{"compound": "reaction Ru(Me-amd)2(CO)2(g) + 6 AlH3(N(CH3)3)(g) → RuAl6(s) + 6 N(CH3)3(g) + 4 HCN(g) + 2 CO(g) + 8 H2(g) + 4 CH4(g)", "system": "Me-amd: N,N'-dimethylacetamidinate", "method": "rev-vdW-DF2", "remark": "this method missed its lab check, putting depositions too far uphill", "electronic reaction energy [eV]": 3.10, "reaction free energy with each gas at 1 bar (200 °C) [eV]": -8.55, "reaction free energy with each gas at 1 bar (300 °C) [eV]": -10.77, "reaction free energy with each gas at 1 bar (400 °C) [eV]": -12.99}
{"compound": "reaction Ni(CH2CHCH2)Cp(g) + 4 SiH2I2(g) → NiSi2(s) + CpH(g) + 2 SiI4(g) + 3/2 C2H2(g) + 9/2 H2(g)", "method": "r2SCAN+rVV10//rev-vdW-DF2", "remark": "this method missed its lab check, putting depositions too far uphill", "electronic reaction energy [eV]": 1.89, "reaction free energy with each gas at 1 bar (200 °C) [eV]": -0.49, "reaction free energy with each gas at 1 bar (300 °C) [eV]": -0.92, "reaction free energy with each gas at 1 bar (400 °C) [eV]": -1.35}